First-principles data

Crystal & Space group & System & Functional & Remark & Result \\
\hline
tetragonal CuAl$_2$ (copper dialuminide) & I4/mcm, No. 140 & In on the Al site & r²SCAN + defect scattering theory & not checked against measurements & Δρ$_0$,avg/c in the dilute limit 0.581 μΩ cm per at.%; a-axis residual resistivity per atomic percent in the dilute limit 0.625 μΩ cm per at.%; Δρ$_0$,c per at.% in the dilute limit 0.492 μΩ cm per at.% \\
transition state of the gas-phase protolysis MoH2Cp2 + HCl → MoH2CpCl + CpH & - & singlet-state reaction & ωB97X-D3(BJ) & - & d(Mo–C) of the breaking bond 2.21 Å; Mayer bond order of the breaking Mo–C bond 2.48; d(H–Cl) of the breaking bond 2.27 Å; Mayer bond order of the breaking H–Cl bond 0.08; r(Mo–Cl) for the bond being formed 3.34 Å; Mayer bond order of the forming Mo-Cl bond 0.27 \\
zinc-blende SiGe & - & H interstitial next to a Si-site vacancy, an ordered alloy, charge +1, C3v symmetry, atom: the defect's H, with 1 Ge as neighbours & r2SCAN & a nearby empty level may soften the modes too much; the cell may be too small & largest eigenvalue of the on-site force-constant matrix (all other atoms held fixed) 14.4 eV/Å²; on-site IFC (intermediate axis, other atoms fixed) 1.04 eV/Å²; smallest eigenvalue of the on-site force-constant matrix with all other atoms held fixed 1.01 eV/Å² \\
bare Ge(100), with buckled dimers (p(2×2)) & - & reaction SiH3Me → SiH2Me* + H* (SiH3Me = methylsilane), 1.28 nm² cell, gas at 10 Pa & transition-state theory on HSE06-D3(BJ)//r²SCAN+rVV10 & r2SCAN+rVV10 missed its lab check on sticking probabilities; a lower path may exist; the product can fall back, so it assumes a further step that takes 1 s & log10(r$_{net}$ / s⁻¹) per site at 150 °C, competing reactions neglected -0.1; log10(r$_{net}$ / s⁻¹) per site at 250 °C, competing reactions neglected 0.2; log10(r$_{net}$ / s⁻¹) per site at 350 °C, competing reactions neglected 0.3; log10(r$_{net}$ / s⁻¹) per site at 450 °C, competing reactions neglected -0.1 \\